Simulation summary

DFT (r2SCAN) predicts that Li2SrSiSe4 (I-42m, tetragonal) has a net magnetization of 0.0 Bohr magnetons per atom.
RPBE predicts that the (111) surface of MnIrTe (F-43m) (slab: large) has a DFT (RPBE) adsorption energy for O* of 0.37 eV.